| Formula | Symmetry | Theory | Result |
|---|---|---|---|
| Sr<sub>4</sub>SnN<sub>4</sub> | No. 2 | Boltzmann equation in r2SCAN+U | relative contribution of phonon coherences to the lattice thermal conductivity at 300 K (BTE, r2SCAN+U) 13.03 %; lattice thermal conductivity anisotropy κ<sub>max</sub>/κ<sub>min</sub> at 300 K (r2SCAN+U, BTE) 1.30; minimum over directions of the lattice thermal conductivity κ<sub>l</sub> at 300 K from Boltzmann transport using r2SCAN with a Hubbard U correction 2.45 W m-1 K-1; mean fractional linewidth ⟨Γ/ω⟩ at T = 300 K from the r2SCAN+U phonon Boltzmann equation 2.97 %; r2SCAN+U BTE lattice thermal conductivity κ<sub>lat</sub> at 300 K, averaged over x, y and z 2.73 W m-1 K-1 |
| Cu<sub>5</sub>V<sub>2</sub>O<sub>10</sub> | No. 14 | Boltzmann equation in r2SCAN+U | relative contribution of phonon coherences to the lattice thermal conductivity at 300 K (BTE, r2SCAN+U) 50.67 %; mean fractional linewidth ⟨Γ/ω⟩ at T = 300 K from the r2SCAN+U phonon Boltzmann equation 3.83 % |
| iron cobaltite (Co<sub>2</sub>FeO<sub>4</sub>) | No. 74 | Boltzmann equation in r2SCAN+U | relative contribution of phonon coherences to the lattice thermal conductivity at 300 K (BTE, r2SCAN+U) 0.96 %; mean fractional linewidth ⟨Γ/ω⟩ at T = 300 K from the r2SCAN+U phonon Boltzmann equation 0.91 % |
| CaZn<sub>3</sub>Ti<sub>4</sub>O<sub>12</sub> | No. 204 | Boltzmann equation in r2SCAN+U | relative contribution of phonon coherences to the lattice thermal conductivity at 300 K (BTE, r2SCAN+U) 35.84 %; lattice thermal conductivity anisotropy κ<sub>max</sub>/κ<sub>min</sub> at 300 K (r2SCAN+U, BTE) 1.00; minimum over directions of the lattice thermal conductivity κ<sub>l</sub> at 300 K from Boltzmann transport using r2SCAN with a Hubbard U correction 3.60 W m-1 K-1; mean fractional linewidth ⟨Γ/ω⟩ at T = 300 K from the r2SCAN+U phonon Boltzmann equation 4.38 %; r2SCAN+U BTE lattice thermal conductivity κ<sub>lat</sub> at 300 K, averaged over x, y and z 3.60 W m-1 K-1; mean phonon thermal conductivity κ<sub>ph</sub> at 300 K and 20 nm grain size calculated using r2SCAN with a Hubbard U correction 3.14 W m-1 K-1 |
| TiVO3 | R3c | Boltzmann equation in r2SCAN+U | relative contribution of phonon coherences to the lattice thermal conductivity at 300 K (BTE, r2SCAN+U) 2.00 %; mean fractional linewidth ⟨Γ/ω⟩ at T = 300 K from the r2SCAN+U phonon Boltzmann equation 1.30 % |
| nickelous sulfate (NiSO<sub>4</sub>) | No. 63 | Boltzmann equation in r2SCAN+U+rVV10 | relative contribution of phonon coherences to the lattice thermal conductivity at 300 K (BTE, r2SCAN+U) 1.83 %; mean fractional linewidth ⟨Γ/ω⟩ at T = 300 K from the r2SCAN+U phonon Boltzmann equation 1.13 % |
| Bi<sub>2</sub>NiO<sub>6</sub> | No. 136 | Boltzmann equation in r2SCAN+U | relative contribution of phonon coherences to the lattice thermal conductivity at 300 K (BTE, r2SCAN+U) 2.55 %; mean fractional linewidth ⟨Γ/ω⟩ at T = 300 K from the r2SCAN+U phonon Boltzmann equation 1.34 % |
| Zn<sub>2</sub>Pd<sub>3</sub>O<sub>8</sub> | No. 12 | Boltzmann equation in r2SCAN+U | relative contribution of phonon coherences to the lattice thermal conductivity at 300 K (BTE, r2SCAN+U) 2.27 %; lattice thermal conductivity anisotropy κ<sub>max</sub>/κ<sub>min</sub> at 300 K (r2SCAN+U, BTE) 2.58; minimum over directions of the lattice thermal conductivity κ<sub>l</sub> at 300 K from Boltzmann transport using r2SCAN with a Hubbard U correction 6.82 W m-1 K-1; mean relative phonon linewidth at 300 K (r2SCAN+U) 1.6 %; average lattice thermal conductivity at 300 K (r2SCAN+U) 13.2 W m-1 K-1 |
| strontium manganese trioxide (SrMnO<sub>3</sub>) | No. 221 | Boltzmann equation in r2SCAN+U | relative contribution of phonon coherences to the lattice thermal conductivity at 300 K (BTE, r2SCAN+U) 7.20 %; mean fractional linewidth ⟨Γ/ω⟩ at T = 300 K from the r2SCAN+U phonon Boltzmann equation 3.65 % |
| Gd<sub>2</sub>W<sub>4</sub>O<sub>15</sub> | No. 14 | Boltzmann equation in r2SCAN+U | relative contribution of phonon coherences to the lattice thermal conductivity at 300 K (BTE, r2SCAN+U) 37.58 %; mean fractional linewidth ⟨Γ/ω⟩ at T = 300 K from the r2SCAN+U phonon Boltzmann equation 4.57 % |
| TiNb<sub>3</sub>O<sub>6</sub> | No. 148 | Boltzmann equation in r2SCAN+U | relative contribution of phonon coherences to the lattice thermal conductivity at 300 K (BTE, r2SCAN+U) 2.53 %; lattice thermal conductivity anisotropy κ<sub>max</sub>/κ<sub>min</sub> at 300 K (r2SCAN+U, BTE) 1.18; minimum over directions of the lattice thermal conductivity κ<sub>l</sub> at 300 K from Boltzmann transport using r2SCAN with a Hubbard U correction 11.60 W m-1 K-1; mean fractional linewidth ⟨Γ/ω⟩ at T = 300 K from the r2SCAN+U phonon Boltzmann equation 1.11 %; r2SCAN+U BTE lattice thermal conductivity κ<sub>lat</sub> at 300 K, averaged over x, y and z 12.29 W m-1 K-1 |
| SrMgNi(PO<sub>4</sub>)<sub>2</sub> | No. 2 | Boltzmann equation in r2SCAN+U | relative contribution of phonon coherences to the lattice thermal conductivity at 300 K (BTE, r2SCAN+U) 15.09 %; mean fractional linewidth ⟨Γ/ω⟩ at T = 300 K from the r2SCAN+U phonon Boltzmann equation 2.76 % |